Computed values

amorphous In-Ga-Zn oxide (In:Ga:Zn = 2:1:1), In atom (neighbours O at 2.06, 2.08, 2.15 and 2.15 Å; nearest metal Ga at 2.97 Å; 2.15 Å from the defect) at an O vacancy (charge +1; the missing O was bonded to 1 In, 2 Ga and 1 Zn; nearest metals Ga at 1.8 Å, Ga at 1.9 Å, In at 2.2 Å, Zn at 2.2 Å and In at 3.7 Å)
functional: HSE06 on r²SCAN geometries
remark: not checked against measurements; a learned potential made the glass; this method's Ga and In couplings were 30 to 70% too small in two measured radicals; the isotropic part lacks core polarization; this form is never the stable one in HSE06
¹¹⁵In Fermi contact hyperfine coupling: 738 MHz
smallest-magnitude principal value of the ¹¹⁵In hyperfine tensor: 710 MHz
principal value of A(¹¹⁵In) with the second-largest magnitude: 711 MHz
¹¹⁵In hyperfine coupling tensor principal component (largest in magnitude): 792 MHz

amorphous multicomponent oxide with In, Ga and Zn cations in a mole ratio of 5:1:6, In atom (neighbours O at 2.11, 2.13, 2.14, 2.14 and 2.33 Å; nearest metal Zn at 3.02 Å; 5.2 Å from the defect) at an O vacancy (charge +1; the missing O was bonded to 2 In and 1 Ga; nearest metals Ga at 1.6 Å, In at 2.0 Å, Zn at 3.2 Å, Zn at 3.3 Å and In at 3.3 Å)
functional: DFT-r2SCAN
remark: not checked against measurements; a learned potential made the glass; this method's Ga and In couplings were 30 to 70% too small in two measured radicals; the isotropic part lacks core polarization; this form is never the stable one in HSE06
¹¹⁵In Fermi contact hyperfine coupling: 19.9 MHz
smallest-magnitude principal value of the ¹¹⁵In hyperfine tensor: 17.3 MHz
principal value of A(¹¹⁵In) with the second-largest magnitude: 17.8 MHz
¹¹⁵In hyperfine coupling tensor principal component (largest in magnitude): 24.6 MHz

amorphous In-Zn oxide (In:Zn = 1:3), In atom (neighbours O at 2.09, 2.10, 2.16, 2.17 and 2.18 Å; H at 2.03 Å; nearest metal Zn at 2.99 Å; 2.03 Å from the defect) at an O vacancy holding two H (charge +1; as two H on metals; the missing O was bonded to 2 In and 2 Zn; nearest metals Zn at 1.8 Å, Zn at 2.4 Å, In at 2.5 Å, In at 2.6 Å and Zn at 2.7 Å)
functional: HSE06 on r²SCAN geometries
remark: a learned potential made the glass; the structure isn't a minimum in HSE06; this method's Ga and In couplings were 30 to 70% too small in two measured radicals; the isotropic part lacks core polarization; this form is never the stable one in HSE06
¹¹⁵In Fermi contact hyperfine coupling: -143 MHz
smallest-magnitude principal value of the ¹¹⁵In hyperfine tensor: -97.0 MHz
principal value of A(¹¹⁵In) with the second-largest magnitude: -164 MHz
¹¹⁵In hyperfine coupling tensor principal component (largest in magnitude): -168 MHz

amorphous multicomponent oxide with In, Ga and Zn cations in a mole ratio of 2:3:1, In atom (neighbours O at 2.10, 2.14, 2.14, 2.19, 2.24 and 2.47 Å; nearest metal Zn at 3.01 Å; 4.21 Å from the defect) at an O vacancy (charge +1; the missing O was bonded to 1 In, 1 Ga and 1 Zn; nearest metals In at 1.9 Å, Zn at 2.3 Å, Ga at 2.6 Å, In at 3.0 Å and In at 3.2 Å)
functional: LAK on r²SCAN geometries
remark: not checked against measurements; a learned potential made the glass; the isotropic part lacks core polarization; this form is never the stable one in HSE06
¹¹⁵In Fermi contact hyperfine coupling: 59.0 MHz
smallest-magnitude principal value of the ¹¹⁵In hyperfine tensor: 58.3 MHz
principal value of A(¹¹⁵In) with the second-largest magnitude: 58.7 MHz
¹¹⁵In hyperfine coupling tensor principal component (largest in magnitude): 59.9 MHz

amorphous multicomponent oxide with In, Ga and Zn cations in a mole ratio of 1:1:2, In atom (neighbours O at 2.07, 2.16, 2.17, 2.26 and 2.26 Å; nearest metal Ga at 2.91 Å; 3.69 Å from the defect) at an O vacancy holding one H (charge 0; as H on metal; the missing O was bonded to 1 In and 2 Zn; nearest metals Zn at 1.8 Å, Zn at 2.2 Å, Zn at 2.8 Å, In at 3.0 Å and Zn at 3.3 Å)
functional: HSE06 on r²SCAN geometries
remark: not checked against measurements; a learned potential made the glass; it may ionize in a larger cell; this method's Ga and In couplings were 30 to 70% too small in two measured radicals; the isotropic part lacks core polarization; this form is never the stable one in HSE06
¹¹⁵In Fermi contact hyperfine coupling: 1060 MHz
smallest-magnitude principal value of the ¹¹⁵In hyperfine tensor: 1023 MHz
principal value of A(¹¹⁵In) with the second-largest magnitude: 1024 MHz
¹¹⁵In hyperfine coupling tensor principal component (largest in magnitude): 1132 MHz

a-InGaO (In:Ga = 1:2), In atom (neighbours O at 2.09, 2.15, 2.18 and 2.20 Å; nearest metal Ga at 3.23 Å; 1.9 Å from the defect) with the most spin in its sphere at an O vacancy (charge +1; the missing O was bonded to 1 In and 2 Ga; nearest metals In at 1.9 Å, Ga at 1.9 Å, Ga at 2.3 Å, Ga at 3.1 Å and Ga at 3.7 Å)
functional: LAK on r²SCAN geometries
remark: not checked against measurements; a learned potential made the glass; the isotropic part lacks core polarization; this form is never the stable one in HSE06
¹¹⁵In Fermi contact hyperfine coupling: 2088 MHz
smallest-magnitude principal value of the ¹¹⁵In hyperfine tensor: 2019 MHz
principal value of A(¹¹⁵In) with the second-largest magnitude: 2023 MHz
¹¹⁵In hyperfine coupling tensor principal component (largest in magnitude): 2221 MHz

amorphous form of InGaZnO₄, In atom (neighbours O at 2.07, 2.08, 2.16, 2.21 and 2.29 Å; nearest metal Zn at 3.01 Å; 4.02 Å from the defect) at an O vacancy (charge +1; the missing O was bonded to 2 In and 2 Zn; nearest metals Zn at 1.9 Å, In at 2.1 Å, In at 2.4 Å, Ga at 3.0 Å and Zn at 3.4 Å)
functional: DFT-r2SCAN
remark: not checked against measurements; a learned potential made the glass; it may ionize in a larger cell; this method's Ga and In couplings were 30 to 70% too small in two measured radicals; the isotropic part lacks core polarization; this form is never the stable one in HSE06
¹¹⁵In Fermi contact hyperfine coupling: 155 MHz
smallest-magnitude principal value of the ¹¹⁵In hyperfine tensor: 154 MHz
principal value of A(¹¹⁵In) with the second-largest magnitude: 155 MHz
¹¹⁵In hyperfine coupling tensor principal component (largest in magnitude): 157 MHz

a-InZnO (In:Zn = 1:1), In atom (neighbours O at 2.06, 2.09, 2.09, 2.15 and 2.20 Å; nearest metal Zn at 3.01 Å; 4.21 Å from the defect) at interstitial H (charge 0; as H on metal; nearest metals Zn at 1.7 Å, In at 2.2 Å, Zn at 2.3 Å, In at 2.6 Å and Zn at 2.9 Å)
functional: HSE06 on r²SCAN geometries
remark: a learned potential made the glass; the structure isn't a minimum in HSE06; this method's Ga and In couplings were 30 to 70% too small in two measured radicals; the isotropic part lacks core polarization; this form is never the stable one in HSE06
¹¹⁵In Fermi contact hyperfine coupling: -31.7 MHz
smallest-magnitude principal value of the ¹¹⁵In hyperfine tensor: -27.1 MHz
principal value of A(¹¹⁵In) with the second-largest magnitude: -33.3 MHz
¹¹⁵In hyperfine coupling tensor principal component (largest in magnitude): -34.7 MHz

amorphous In-Ga-Zn oxide (In:Ga:Zn = 3:2:1), In atom (neighbours O at 2.13, 2.16, 2.16 and 2.26 Å; H at 2.32 Å; nearest metal In at 3.20 Å; 2.0 Å from the defect) at an O vacancy holding one H (charge 0; as H on metal; the missing O was bonded to 3 In; nearest metals In at 2.0 Å, In at 2.3 Å, In at 2.5 Å, In at 3.0 Å and In at 3.5 Å)
functional: DFT-r2SCAN
remark: not checked against measurements; a learned potential made the glass; it may ionize in a larger cell; this method's Ga and In couplings were 30 to 70% too small in two measured radicals; the isotropic part lacks core polarization; this form is never the stable one in HSE06
¹¹⁵In Fermi contact hyperfine coupling: 1641 MHz
smallest-magnitude principal value of the ¹¹⁵In hyperfine tensor: 1605 MHz
principal value of A(¹¹⁵In) with the second-largest magnitude: 1610 MHz
¹¹⁵In hyperfine coupling tensor principal component (largest in magnitude): 1708 MHz

a-InZnO (In:Zn = 1:2), In atom (neighbours O at 2.06, 2.09, 2.10, 2.10 and 2.32 Å; nearest metal Zn at 2.85 Å; 2.62 Å from the defect) at interstitial H (charge 0; as H on metal; nearest metals Zn at 2.2 Å, In at 2.5 Å, In at 2.6 Å, In at 2.9 Å and Zn at 3.0 Å)
functional: DFT-r2SCAN
remark: a learned potential made the glass; the structure isn't a minimum in HSE06; this method's Ga and In couplings were 30 to 70% too small in two measured radicals; the isotropic part lacks core polarization; this form is never the stable one in HSE06
¹¹⁵In Fermi contact hyperfine coupling: -73.7 MHz
smallest-magnitude principal value of the ¹¹⁵In hyperfine tensor: -72.8 MHz
principal value of A(¹¹⁵In) with the second-largest magnitude: -73.9 MHz
¹¹⁵In hyperfine coupling tensor principal component (largest in magnitude): -74.4 MHz

amorphous multicomponent oxide with In, Ga and Zn cations in a mole ratio of 2:1:2, In atom (neighbours O at 2.06, 2.15, 2.19, 2.19, 2.33 and 2.60 Å; nearest metal Ga at 3.02 Å; 4.52 Å from the defect) at an O vacancy (charge +1; the missing O was bonded to 3 In and 1 Ga; nearest metals Ga at 1.8 Å, In at 2.4 Å, In at 2.4 Å, In at 2.5 Å and Ga at 3.6 Å)
functional: HSE06 on r²SCAN geometries
remark: not checked against measurements; a learned potential made the glass; this method's Ga and In couplings were 30 to 70% too small in two measured radicals; the isotropic part lacks core polarization; this form is never the stable one in HSE06
¹¹⁵In Fermi contact hyperfine coupling: 95.0 MHz
smallest-magnitude principal value of the ¹¹⁵In hyperfine tensor: 94.0 MHz
principal value of A(¹¹⁵In) with the second-largest magnitude: 95.0 MHz
¹¹⁵In hyperfine coupling tensor principal component (largest in magnitude): 97.0 MHz

amorphous multicomponent oxide with In, Ga and Zn cations in a mole ratio of 1:4:1, In atom (neighbours O at 2.03, 2.09, 2.10, 2.19 and 2.28 Å; nearest metal Zn at 3.12 Å; 4.41 Å from the defect) at an O vacancy holding two H (charge +1; as H2; the missing O was bonded to 3 Ga; nearest metals Ga at 1.9 Å, Ga at 2.4 Å, Ga at 2.8 Å, Ga at 3.0 Å and Ga at 3.2 Å)
functional: DFT-r2SCAN
remark: not checked against measurements; a learned potential made the glass; this method's Ga and In couplings were 30 to 70% too small in two measured radicals; the isotropic part lacks core polarization; this form is never the stable one in HSE06
¹¹⁵In Fermi contact hyperfine coupling: 104 MHz
smallest-magnitude principal value of the ¹¹⁵In hyperfine tensor: 101 MHz
principal value of A(¹¹⁵In) with the second-largest magnitude: 102 MHz
¹¹⁵In hyperfine coupling tensor principal component (largest in magnitude): 110 MHz

amorphous multicomponent oxide with In, Ga and Zn cations in a mole ratio of 1:2:1, In atom (neighbours O at 2.11, 2.12, 2.16, 2.16 and 2.21 Å; nearest metal Zn at 3.12 Å; 3.65 Å from the defect) at an O vacancy holding one H (charge 0; as H on metal; the missing O was bonded to 3 In and 1 Ga; nearest metals Ga at 2.2 Å, In at 2.4 Å, In at 2.5 Å, In at 2.6 Å and Zn at 3.1 Å)
functional: DFT-r2SCAN
remark: not checked against measurements; a learned potential made the glass; it may ionize in a larger cell; this method's Ga and In couplings were 30 to 70% too small in two measured radicals; the isotropic part lacks core polarization; this form is never the stable one in HSE06
¹¹⁵In Fermi contact hyperfine coupling: 91.3 MHz
smallest-magnitude principal value of the ¹¹⁵In hyperfine tensor: 90.5 MHz
principal value of A(¹¹⁵In) with the second-largest magnitude: 91.0 MHz
¹¹⁵In hyperfine coupling tensor principal component (largest in magnitude): 92.4 MHz

a-InGaO (In:Ga = 2:1), In atom (neighbours O at 2.02, 2.09 and 2.16 Å; nearest metal In at 3.21 Å; 1.88 Å from the defect) with the most spin in its sphere at an O vacancy (charge +1; the missing O was bonded to 3 In; nearest metals In at 1.9 Å, In at 2.1 Å, In at 2.3 Å, In at 3.4 Å and In at 3.4 Å)
functional: HSE06 on r²SCAN geometries
remark: not checked against measurements; a learned potential made the glass; this method's Ga and In couplings were 30 to 70% too small in two measured radicals; the isotropic part lacks core polarization; this form is never the stable one in HSE06
¹¹⁵In Fermi contact hyperfine coupling: 3099 MHz
smallest-magnitude principal value of the ¹¹⁵In hyperfine tensor: 3012 MHz
principal value of A(¹¹⁵In) with the second-largest magnitude: 3016 MHz
¹¹⁵In hyperfine coupling tensor principal component (largest in magnitude): 3268 MHz

amorphous multicomponent oxide with In, Ga and Zn cations in a mole ratio of 3:1:1, In atom (neighbours O at 2.11, 2.12, 2.17, 2.18 and 2.22 Å; nearest metal Ga at 3.00 Å; 2.24 Å from the defect) at an O vacancy (charge +1; the missing O was bonded to 4 In; nearest metals In at 2.1 Å, In at 2.2 Å, In at 2.6 Å, In at 2.6 Å and In at 3.7 Å)
functional: DFT-r2SCAN
remark: not checked against measurements; a learned potential made the glass; the structure isn't a minimum in HSE06; it may ionize in a larger cell; this method's Ga and In couplings were 30 to 70% too small in two measured radicals; the isotropic part lacks core polarization; this form is never the stable one in HSE06
¹¹⁵In Fermi contact hyperfine coupling: 822 MHz
smallest-magnitude principal value of the ¹¹⁵In hyperfine tensor: 798 MHz
principal value of A(¹¹⁵In) with the second-largest magnitude: 799 MHz
¹¹⁵In hyperfine coupling tensor principal component (largest in magnitude): 868 MHz

amorphous In-Ga oxide (In:Ga = 3:1), In atom (neighbours O at 2.11, 2.13, 2.16, 2.23 and 2.26 Å; nearest metal In at 3.24 Å; 2.22 Å from the defect) with the most spin in its sphere at an O vacancy (charge +1; the missing O was bonded to 4 In; nearest metals In at 2.2 Å, In at 2.3 Å, In at 2.3 Å, In at 2.4 Å and In at 3.6 Å)
functional: LAK on r²SCAN geometries
remark: not checked against measurements; a learned potential made the glass; it may ionize in a larger cell; the isotropic part lacks core polarization; this form is never the stable one in HSE06
¹¹⁵In Fermi contact hyperfine coupling: 881 MHz
smallest-magnitude principal value of the ¹¹⁵In hyperfine tensor: 848 MHz
principal value of A(¹¹⁵In) with the second-largest magnitude: 849 MHz
¹¹⁵In hyperfine coupling tensor principal component (largest in magnitude): 944 MHz

amorphous In-Ga-Zn oxide (In:Ga:Zn = 1:3:6), In atom (neighbours O at 2.08, 2.14, 2.16, 2.18 and 2.19 Å; nearest metal Zn at 2.93 Å; 3.89 Å from the defect) at an O vacancy holding one H (charge 0; as H on metal; the missing O was bonded to 1 In and 2 Zn; nearest metals Zn at 1.8 Å, In at 2.2 Å, Zn at 2.5 Å, Zn at 2.8 Å and Zn at 3.0 Å)
functional: DFT-r2SCAN
remark: not checked against measurements; a learned potential made the glass; it may ionize in a larger cell; this method's Ga and In couplings were 30 to 70% too small in two measured radicals; the isotropic part lacks core polarization; this form is never the stable one in HSE06
¹¹⁵In Fermi contact hyperfine coupling: 132 MHz
smallest-magnitude principal value of the ¹¹⁵In hyperfine tensor: 125 MHz
principal value of A(¹¹⁵In) with the second-largest magnitude: 127 MHz
¹¹⁵In hyperfine coupling tensor principal component (largest in magnitude): 145 MHz

amorphous multicomponent oxide with In, Ga and Zn cations in a mole ratio of 2:1:3, In atom (neighbours O at 2.07, 2.09, 2.16 and 2.51 Å; nearest metal Ga at 2.96 Å; 2.2 Å from the defect) at an O vacancy holding one H (charge 0; as H on metal; the missing O was bonded to 2 In, 1 Ga and 1 Zn; nearest metals Zn at 2.1 Å, In at 2.2 Å, In at 2.2 Å, Ga at 2.2 Å and Zn at 3.4 Å)
functional: DFT-r2SCAN
remark: not checked against measurements; a learned potential made the glass; this method's Ga and In couplings were 30 to 70% too small in two measured radicals; the isotropic part lacks core polarization; this form is never the stable one in HSE06
¹¹⁵In Fermi contact hyperfine coupling: 1325 MHz
smallest-magnitude principal value of the ¹¹⁵In hyperfine tensor: 1252 MHz
principal value of A(¹¹⁵In) with the second-largest magnitude: 1258 MHz
¹¹⁵In hyperfine coupling tensor principal component (largest in magnitude): 1465 MHz

amorphous In-Ga-Zn oxide (In:Ga:Zn = 10:1:1), In atom (neighbours O at 2.08, 2.08, 2.09, 2.20 and 2.21 Å; nearest metal Zn at 3.02 Å; 4.16 Å from the defect) at an O vacancy (charge +1; the missing O was bonded to 2 Ga and 1 Zn; nearest metals Ga at 1.8 Å, Ga at 1.9 Å, Zn at 2.1 Å, Ga at 3.2 Å and In at 3.5 Å)
functional: DFT-r2SCAN
remark: not checked against measurements; a learned potential made the glass; it may ionize in a larger cell; this method's Ga and In couplings were 30 to 70% too small in two measured radicals; the isotropic part lacks core polarization; this form is never the stable one in HSE06
¹¹⁵In Fermi contact hyperfine coupling: 164 MHz
smallest-magnitude principal value of the ¹¹⁵In hyperfine tensor: 159 MHz
principal value of A(¹¹⁵In) with the second-largest magnitude: 159 MHz
¹¹⁵In hyperfine coupling tensor principal component (largest in magnitude): 172 MHz

amorphous form of In₂O₃, In atom (neighbours O at 2.04, 2.14 and 2.17 Å; nearest metal In at 3.27 Å; 1.9 Å from the defect) with the most spin in its sphere at an O vacancy (charge +1; the missing O was bonded to 4 In; nearest metals In at 1.9 Å, In at 2.2 Å, In at 2.2 Å, In at 2.7 Å and In at 4.0 Å)
functional: HSE06 on r²SCAN geometries
remark: not checked against measurements; a learned potential made the glass; it may ionize in a larger cell; this method's Ga and In couplings were 30 to 70% too small in two measured radicals; the isotropic part lacks core polarization; this form is never the stable one in HSE06
¹¹⁵In Fermi contact hyperfine coupling: 3754 MHz
smallest-magnitude principal value of the ¹¹⁵In hyperfine tensor: 3665 MHz
principal value of A(¹¹⁵In) with the second-largest magnitude: 3669 MHz
¹¹⁵In hyperfine coupling tensor principal component (largest in magnitude): 3928 MHz

a-InZnO (In:Zn = 2:1), In atom (neighbours O at 2.13, 2.13, 2.14, 2.17 and 2.22 Å; nearest metal In at 3.19 Å; 2.17 Å from the defect) at an O vacancy (charge +1; the missing O was bonded to 3 In; nearest metals In at 1.9 Å, In at 2.1 Å, In at 2.2 Å, Zn at 3.5 Å and Zn at 3.6 Å)
functional: DFT-r2SCAN
remark: not checked against measurements; a learned potential made the glass; the structure isn't a minimum in HSE06; it may ionize in a larger cell; this method's Ga and In couplings were 30 to 70% too small in two measured radicals; the isotropic part lacks core polarization; this form is never the stable one in HSE06
¹¹⁵In Fermi contact hyperfine coupling: 295 MHz
smallest-magnitude principal value of the ¹¹⁵In hyperfine tensor: 283 MHz
principal value of A(¹¹⁵In) with the second-largest magnitude: 285 MHz
¹¹⁵In hyperfine coupling tensor principal component (largest in magnitude): 317 MHz